{"formula": "Ge3S3Se2Te", "sg": "P3m1", "xc": "HSEsol+SOC", "DOS within ~0.2 eV of EF [states/eV per atom]": 0.243}
{"formula": "GaNb", "sg": "Cmcm, no. 63", "xc": "r2SCAN+SOC", "DOS within ~0.2 eV of EF [states/eV per atom]": 0.249, "mean carrier speed at the Fermi energy [10⁵ m/s]": 4.260}
{"formula": "MoP2", "sg": "C2/m, no. 12", "case": "at 3 GPa", "xc": "hybrid DFT (HSE06)", "DOS within ~0.2 eV of EF [states/eV per atom]": 0.117}
{"formula": "Cd4MgTe5", "sg": "R-3m", "xc": "optB88-vdW", "DOS within ~0.2 eV of EF [states/eV per atom]": 0.414}
{"formula": "1T-TiTe2", "sg": "P-3m1", "case": "+3% shear strain between [1-100] and [0001]", "xc": "GW (G0W0@PBEsol)", "DOS within ~0.2 eV of EF [states/eV per atom]": 0.347, "mean carrier speed at the Fermi energy [10⁵ m/s]": 4.175}
{"formula": "CuO4Pb2Zn", "sg": "P4/mmm, no. 123", "xc": "DFT (r2SCAN)", "DOS within ~0.2 eV of EF [states/eV per atom]": 0.104}
{"formula": "AgBrCl", "sg": "P21/m", "xc": "vdW-DF3-opt2", "DOS within ~0.2 eV of EF [states/eV per atom]": 0.690}
{"formula": "PtSTe3Ti", "sg": "Pm, no. 6", "xc": "r2SCAN+D3(BJ)", "DOS within ~0.2 eV of EF [states/eV per atom]": 0.145}
{"formula": "Pt3Ni2Au", "sg": "P4/mmm", "xc": "AM05", "DOS within ~0.2 eV of EF [states/eV per atom]": 1.306, "spin polarisation near the Fermi level [%]": -39.23, "max. atomic spin moment ms [Bohr magnetons]": 0.689}
{"formula": "V6CN2", "sg": "P-31m", "xc": "hybrid DFT (HSE06)", "DOS within ~0.2 eV of EF [states/eV per atom]": 0.339, "arithmetic mean of the Voigt and Reuss shear moduli [GPa]": 152.3, "modulus of elasticity (Hill average) [GPa]": 391.0, "elastic modulus C11 [GPa]": 501.4, "elastic modulus C12 [GPa]": 194.2, "elastic modulus C13 [GPa]": 202.4}
{"formula": "BW2", "sg": "I4/mcm, no. 140", "case": "+1.5% (110) biaxial strain, out-of-plane dimension fixed", "xc": "MS2", "DOS within ~0.2 eV of EF [states/eV per atom]": 0.578}
{"formula": "Ir3Au", "sg": "R-3m", "case": "+2% biaxial strain in the (0001) plane, other dimensions held", "xc": "DFT (r2SCAN)", "DOS within ~0.2 eV of EF [states/eV per atom]": 0.919, "mean carrier speed at the Fermi energy [10⁵ m/s]": 5.259, "ΔE vs. the undeformed cell [meV/atom]": 26.23, "average of the two in-plane principal stresses (tension taken as positive) [GPa]": 13.11}
{"formula": "ScAuAg", "sg": "I4mm", "xc": "hybrid DFT (HSE06)", "DOS within ~0.2 eV of EF [states/eV per atom]": 0.301, "mean carrier speed at the Fermi energy [10⁵ m/s]": 6.525}
{"formula": "Ru2Ga3", "sg": "I4/mmm", "case": "+0.75% uniaxial strain along [100]", "xc": "DFT (r2SCAN)", "DOS within ~0.2 eV of EF [states/eV per atom]": 0.340, "ΔE vs. the undeformed cell [meV/atom]": 0.566, "longitudinal stress in uniaxial tension (+) or compression (−) [GPa]": 1.731}
{"formula": "CuTa3W2", "sg": "P4/mmm, no. 123", "xc": "DFT (r2SCAN)", "DOS within ~0.2 eV of EF [states/eV per atom]": 0.923}
{"formula": "CdSe2Sn2Te", "sg": "P3m1, no. 156", "case": "ε_biax = -3% in the (0001) plane", "xc": "DFT (r2SCAN)", "DOS within ~0.2 eV of EF [states/eV per atom]": 0.053, "ΔE vs. the undeformed cell [meV/atom]": 12.16, "average of the two in-plane principal stresses (tension taken as positive) [GPa]": -2.379}
{"formula": "Al2BaMgZn2", "sg": "P-3m1, no. 164", "xc": "hybrid DFT (HSE06)", "DOS within ~0.2 eV of EF [states/eV per atom]": 0.411}
{"formula": "AlO4W", "sg": "Cmmm, no. 65", "case": "ε_biax = +1.2% in the (010) plane", "xc": "rSCAN", "DOS within ~0.2 eV of EF [states/eV per atom]": 0.166, "ΔE vs. the undeformed cell [meV/atom]": 5.150, "average of the two in-plane principal stresses (tension taken as positive) [GPa]": 7.196}
{"formula": "Sc3Ir2Ga", "sg": "P4/mmm", "xc": "hybrid DFT (HSE06)", "remark": "doubtful", "DOS within ~0.2 eV of EF [states/eV per atom]": 0.191}
{"formula": "Au2Ti", "sg": "I4/mmm, no. 139", "xc": "WC", "DOS within ~0.2 eV of EF [states/eV per atom]": 0.623, "mean carrier speed at the Fermi energy [10⁵ m/s]": 2.151, "spin polarisation near the Fermi level [%]": 34.45, "max. atomic spin moment ms [Bohr magnetons]": 0.262}
{"formula": "TaV3Mo4", "sg": "Pmmm", "xc": "DFT (PBEsol)", "DOS within ~0.2 eV of EF [states/eV per atom]": 0.708, "arithmetic mean of the Voigt and Reuss shear moduli [GPa]": 78.48, "modulus of elasticity (Hill average) [GPa]": 212.5, "νH": 0.354, "polycrystalline P-wave velocity [km s⁻¹]": 5.839, "transverse acoustic velocity vT in polycrystalline form [km s⁻¹]": 2.776}
{"formula": "Al2Er", "sg": "P6/mmm, no. 191", "xc": "DFT (r2SCAN)", "remark": "doubtful", "DOS within ~0.2 eV of EF [states/eV per atom]": 0.791, "mean carrier speed at the Fermi energy [10⁵ m/s]": 3.021, "spin polarisation near the Fermi level [%]": -51.68}
{"formula": "Mo2VSi6", "sg": "C222", "case": "on the lattice of Ti2VSi6", "xc": "DFT (PBEsol)", "DOS within ~0.2 eV of EF [states/eV per atom]": 0.319}
{"formula": "CuGe2PdSc", "sg": "I-4m2, no. 119", "case": "-3.6% (001) biaxial strain, out-of-plane dimension fixed", "xc": "hybrid DFT (HSE06)", "DOS within ~0.2 eV of EF [states/eV per atom]": 0.276, "ΔE vs. the undeformed cell [meV/atom]": 34.92, "average of the two in-plane principal stresses (tension taken as positive) [GPa]": -10.46}